CdCo4 (space group I4/m, No. 87), (121) surface plane
functional: r2SCAN
remark: on (121), next to Co
DFT-r2SCAN reaction barrier for H2O dissociation from the adsorbed molecular precursor: 0.65 eV
DFT-r2SCAN reaction barrier for H2O dissociation starting from the free molecule and clean surface: 0.13 eV
EFS(H2O dissociation, adjacent fragments, r²SCAN): -0.98 eV
ETS(H2O dissociation, r²SCAN): 0.125 eV